{"compound": "Zr2RuO6", "space_group": "P21/c", "method": "r²SCAN", "average volume per atom [Å³ per atom]": 11.5}
{"compound": "Ag2ZnSn", "space_group": "P4/mmm", "method": "r2SCAN+rVV10", "average volume per atom [Å³ per atom]": 18.5}
{"compound": "FeIn2Al2O6N", "space_group": "P6_3mc", "method": "r2SCAN+U", "average volume per atom [Å³ per atom]": 11.1}
{"compound": "Ba4Mo2TcO12", "space_group": "R-3m", "method": "r2SCAN+U", "average volume per atom [Å³ per atom]": 14.4}
{"compound": "CaGa2BiAs", "space_group": "P2_1/m", "method": "r2SCAN+rVV10", "average volume per atom [Å³ per atom]": 25.9}
{"compound": "Ag2Zn2SiO5", "space_group": "P2_1/c", "method": "r²SCAN", "average volume per atom [Å³ per atom]": 14.4}
{"compound": "AlHTe", "space_group": "C2/m", "method": "r2SCAN+rVV10", "average volume per atom [Å³ per atom]": 20.9}
{"compound": "Zr3MoN6", "space_group": "P2_1", "method": "r²SCAN", "average volume per atom [Å³ per atom]": 12.6}